Calculated properties

* Ce1 S8 Th3 (I4/mmm): r2SCAN shifted to the HSE06 gap refractive index at 589 nm (across c) 3.65, refractive index at 589 nm (along c) 3.70
* Cu4 Lu1 Si4 U1 (P4/mmm): r2SCAN plasma frequency 3.19 eV, rms Fermi velocity 4.50 ×10⁵ m/s, resistivity times mean free path 24.5 ×10⁻¹⁶ Ω m², lowest plasma frequency 1.87 eV, highest plasma frequency 3.67 eV, resistivity times mean free path along best axis 19.2 ×10⁻¹⁶ Ω m²
* Cr2 I1 O4 P1 (P2_1/c): r2SCAN+U shifted to the HSE06 gap refractive index at 589 nm (at 3° from a) 1.91, refractive index at 589 nm (at 3° from b) 1.99, refractive index at 589 nm (nearly perpendicular to the ab plane) 2.03
* As4 Cu1 Ge3 (Pmn2_1): r2SCAN band centre from the Fermi level (filled shells, As 4s) -11.94 eV, electrons per atom (filled shells, As 4p) 3.5, band centre from the Fermi level (filled shells, As 4p) -4.27 eV
* Cs2 F12 Mg1 Zn3 (R-3m): r2SCAN theoretical whole band gap of the insulating spin 6.68 eV
* CaMgAl3 (I-4m2): r2SCAN plasma frequency 4.37 eV, rms Fermi velocity 8.51 ×10⁵ m/s, resistivity times mean free path 22.7 ×10⁻¹⁶ Ω m², lowest plasma frequency 2.96 eV, highest plasma frequency 4.93 eV, resistivity times mean free path along best axis 18.1 ×10⁻¹⁶ Ω m²
* HfMn (Pm-3m): r2SCAN states at Fermi level with spin-orbit coupling 1.40 per eV per atom, cohesive energy with spin-orbit coupling 4.64 eV/atom
* Ca2 Mn1 O6 Ta1 (P2_1/c): r2SCAN+U shifted to the HSE06 gap refractive index at long wavelengths 2.12, electronic permittivity 4.51, refractive index at 589 nm 2.24, birefringence at long wavelengths 0.059, birefringence at 589 nm 0.086, onset of direct absorption at 1 per μm 2.47 eV
* La2MnZnAs2O2 (P-4m2): r2SCAN shifted to the HSE06 gap theoretical onset above band gap 0.13 eV, onset of direct absorption at 10 per μm 2.45 eV, direct absorption at 589 nm 1.4 per μm, efficiency of an ideal solar cell 0.5 μm thick by direct absorption 18.4 %
* Ni5GaAl4 (P4/mmm): r2SCAN wavelength (dip in reflectance) 620 nm, reflectance (dip in reflectance) 31 %
* CaMg5Zn2 (Immm): r2SCAN electrons per atom (filled shells, Zn 3d) 10, band centre from the Fermi level (filled shells, Zn 3d) -7.38 eV
* Ca1 Ge1 Ni4 P2 (P4/mmm): r2SCAN electrons per atom (filled shells, P 3p) 4.0, band centre from the Fermi level (filled shells, P 3p) -4.82 eV